{"formula": "MgO (magnesium oxide)", "case": "B incorporated on the Mg sublattice neighboring Sc incorporated on the Mg sublattice, charge +1, Cs symmetry, local vibrational mode: the highest of 3", "xc": "RPBE at r2SCAN's lattice", "remark": "its lab check passed, but had no case like this", "harmonic frequency [cm-1]": 728}
{"formula": "cubic diamond (carbon)", "case": "substitutional O dopant neighboring a substitutional O dopant, charge +1, spin 1/2, about Cs symmetry, nucleus: C with 4 C at 1.53 to 1.55 Å, 2.33 Å from the atom with the most spin, mean of 2 alike", "xc": "r2SCAN on HSE06 geometries", "remark": "in a test radical the isotropic part was over 25% off the all-electron value", "A_iso(¹³C) [MHz]": 46.7, "dipolar part of the ¹³C hyperfine interaction, (A∥ − A_iso)/2 [MHz]": 4.44}
{"formula": "a free-standing (111) film of 6 cation layers cut from polar orthorhombic (Pca21) Hf0.5Zr0.5O2", "case": "polar axis c, Hf and Zr in alternate planes, with 1 × (OH⁻ added on the positive face and H⁺ added on the negative face), doped with 2 N for O and 1 O vacancy per 45 Å² cell, dopants in the outermost cation layer at the polarization's negative face", "xc": "one-shot HSE06 on r2SCAN+rVV10 orbitals and geometries", "remark": "not checked against measurements; includes a lasting rearrangement of the host; sensitive to the arrangement of H; the k-mesh can miss a band edge", "ionisation potential at the positive polar surface [eV]": 6.91, "ionisation potential at the negatively polarised face [eV]": 6.58, "electron affinity χ of the positively poled surface [eV]": 2.13, "EA of the negatively polarized surface [eV]": 1.79, "theoretical band gap (counting any surface states) [eV]": 4.79}
{"formula": "HNMe2 adsorbed on Si(111), with one OH on each top Si atom", "case": "adsorbed without dissociation, 0.87/nm²", "xc": "ωB97M-V//r2SCAN+rVV10", "remark": "not checked against measurements; an idealized termination", "adsorption energy (negative if bound) [eV]": -0.76}
{"formula": "W diffusion along the coincidence interface of Ru(0001) with Si-terminated 3C-SiC(111)", "case": "4:3 surface unit cells, twist angle 30°, in-plane strain in SiC of 1.4% and 1.4%", "xc": "DFT (r2SCAN)", "remark": "this method missed its lab check; an idealized interface", "ΔE for moving the solute from its most stable bulk Ru site to the segregation site (negative = downhill) [eV]": -0.33}
{"formula": "(101) surface of α-cristobalite SiO2 with 4.9 Q³ silanols per nm²", "case": "reaction O-AlMe2* + glycol → O-AlMe(OCH2CH2OH)* + CH4 (co-reactant's ligand exchange; following O-H* + AlMe3 → O-AlMe2* + CH4; the grafted Al is bonded to one O and one OH of the surface), computational cell spanning 1.63 nm^2", "xc": "transition-state theory on RPBE//r2SCAN+rVV10", "remark": "r2SCAN+rVV10 missed its lab check on barriers", "base-10 logarithm of the forward reaction rate constant (s⁻¹) from the adsorbed complex at 100 °C": -0.1, "base-10 logarithm of the forward reaction rate constant (s⁻¹) from the adsorbed complex at 200 °C": 2.4, "base-10 logarithm of the forward reaction rate constant (s⁻¹) from the adsorbed complex at 300 °C": 4.0, "base-10 logarithm of the forward reaction rate constant (s⁻¹) from the adsorbed complex at 400 °C": 5.1}
{"formula": "cubic Mo3Al", "sg": "Pm-3n, No. 223", "case": "one Ar atom captured by the Al monovacancy", "xc": "RPBE on rescaled r2SCAN geometries", "remark": "not checked against measurements", "log10 of the vacancy-to-host-atom ratio at which half of the argon is trapped at 100 °C": -81.1, "log10 of the vacancy-to-host-atom ratio at which half of the argon is trapped at 400 °C": -45.6, "log10 of the vacancy-to-host-atom ratio at which half of the argon is trapped at 800 °C": -29.2}
{"formula": "reaction Hf(NH3)Cp2Cl* → HfCp2Cl* + NH3* on Hf/N-terminated HfN(100)", "xc": "harmonic transition-state theory on optB88-vdW//rev-vdW-DF2", "remark": "the same calculation in rev-vdW-DF2 missed its lab check on barriers", "log₁₀ of the forward rate constant k_f (s⁻¹) at 200 °C": 8.5, "log₁₀ of the forward rate constant k_f (s⁻¹) at 300 °C": 9.4, "log₁₀ of the forward rate constant k_f (s⁻¹) at 400 °C": 10.0, "log10 of the reverse rate constant in s⁻¹ at 300 °C, per site at unit coverages": -5.0}